{"formula": "AgIn2PSe2", "sg": "I-4m2", "case": "(100) surface, 6.3 Å film", "xc": "r²SCAN", "surface energy [J/m2]": 0.57}
{"formula": "Y3C", "sg": "R-3m", "case": "(11-20) surface, 3.5 Å film", "xc": "r²SCAN", "surface energy [J/m2]": 1.06}